When hexagonal Au1 In1 La1 (space group P-62m) is calculated with r2SCAN, the formation enthalpy is -0.9 eV atom⁻¹.
We ran r²SCAN+rVV10 on monoclinic ordered Sn0.5Ge0.5Te (space group Pm) and found that its volume is 30 Å^3/atom.
When orthorhombic Cd3 Pd5 (space group Cmmm) is calculated with r2SCAN, the incompressibility is 138 GPa.
When ScZr3N4 (space group Pm-3m) is calculated with r²SCAN+rVV10, the incompressibility is 258 GPa.
We ran r2SCAN on Ni2Pd (space group I4/mmm) and found that its volume is 12 Å^3/atom.
When orthorhombic Ge1 Te2 (space group Fdd2) is calculated with r²SCAN+rVV10, the theoretical density is 4.97 g/cm³, the formation energy with respect to competing phases is 40 meV atom⁻¹ and the atomisation energy per atom is 3.03 eV atom⁻¹.
When orthorhombic Cr1 Mg2 N3 (space group Cmc21) is calculated with r²SCAN+rVV10, the calculated bandgap energy is 0.2 eV.
We ran r2SCAN on pyrite-type CdS2(1 0 0) and found that its adsorption energy of intact H2 (r²SCAN) is -0.06 eV.
We ran r²SCAN+rVV10 on rhombohedral Na1 Sb1 Se2(10-11) (space group R-3m) and found that its surface formation energy is 0.4 J/m2.
We ran HSE06 on tetragonal Au1 Ba2 O4 Sc1 (space group P4/mmm) and found that its calculated minimum vertical gap between the valence and conduction bands is 3.10 eV and its calculated band-gap energy (incl. SOC) is 2.90 eV.
We ran r²SCAN+rVV10 on the (210) surface of YRuAl (space group Pnma) and found that its surface formation energy is 1.6 J/m2.
We ran r2SCAN on trigonal Fe3 Hf1 (space group P3m1) and found that its formation enthalpy is -0.2 eV atom⁻¹.